crystal; case; theory; average length of the bonds undergoing the stretching vibration [Å]
low-cristobalite SiO2(101) (single-silanol coverage: 4.9 nm⁻²); "band of the O-H stretch of weakly hydrogen-bonded OH bonded to Si (the higher in wavenumber of 2 such; 2 modes per cell) at the reacting site before the step O-H* + Ir(EtCp)(cod) → O-Ir(cod)* + EtCpH (cod = 1,5-cyclooctadiene), 1.6 nm² cell"; rev-vdW-DF2; 0.976